Compound & Case & Functional & Remark & Result \\
\hline
a-SiO₂ (4.1 OH/nm²) & reaction [C2H3O2]* + WCl5 → Cl* + [C2H3O2]WCl4 at a full inhibitor layer of acetic acid (bound by AcOH + OH* → C2H3O2* + H2O; 3.4 per nm²), less one molecule per cell,, surface cell area 1.45 nm², p = 10 Pa & transition-state theory on HSE06-D3(BJ)//r²SCAN+rVV10 & not checked against measurements; an unconfirmed saddle; one patch of a glass that a learned potential made; the slab has a lower form; with estimated vibrations & log10 of net reaction events per site per second at 250 °C, disregarding competing reactions -6.7; log10 of net reaction events per site per second at 400 °C, disregarding competing reactions -5.4; log10 of net reaction events per site per second at 550 °C, disregarding competing reactions -4.5 \\
surface reaction CH₂CHCHO(ads) + O(ads) → CH₂CHCO(ads) + OH(ads) on Ru(0001) & - & RPBE//rev-vdW-DF2 & not checked against measurements & Δ_rE for separately adsorbed species 0.38 eV \\
a-InGaZnO₄ obtained at a quenching rate of 3 K ps⁻¹ & O atom (bonded to 1 In and 2 Ga at 1.87 to 2.15 Å), sample 3, generated by quenching, no defect introduced & LAK on r²SCAN geometries & such values missed their lab check; a learned potential made the glass & ¹⁷O C_Q 4.64 MHz \\
formation of the CO⁺/TiF₄⁻ ion pair in electron collisions with free TiF₄(CO) molecules & - & ωB97M-V//ωB97X-D3(BJ) & not checked against measurements & 0 K thermochemical threshold energy 12.58 eV \\
perovskite-type BaTiO₃ & R3m phase, (111) film, biaxial strain of -2% & LDA & not checked against measurements & strain energy E_strain relative to the zero-stress cell 56.3 meV per formula unit; mean biaxial stress (negative if compressive) -8.0 GPa \\
a Si dangling bond (backed by two C and one N) near the interface of nitrided SiO2 on 4H-SiC(11-20) & 0.7 Å into the 4H-SiC from interface 1 & TASK & one site in one model; the same calculation in HSE06 failed its lab check & U_eff (q = 0) 1.55 eV \\
V_O–S complex near the a-SiO₂/a-InGaZnO₄ interface & 1.2 Å into the a-InGaZnO₄ from interface 2 & HSE06 & one site in one model & net spin moment of the cell at charge 0 0.00 Bohr magnetons; shortest interatomic distance from the S atom to a bonded neighbour, In, charge state 0 2.472 Å; intrinsic atomic orbital (IAO) partial charge of S in charge state 0 -0.45 e \\
Al(CH₃)₂Cl on Al-terminated θ-CuAl₂(001) with 10.9 preadsorbed N atoms per nm² & cell cross-section 1.46 nm^2 & RPBE//rev-vdW-DF2 & the same calculation in rev-vdW-DF2 missed its lab check on clean surfaces; the surface itself rearranges; may include a further rebuilding of the surface & adsorption energy, with more negative values meaning stronger binding -1.30 eV \\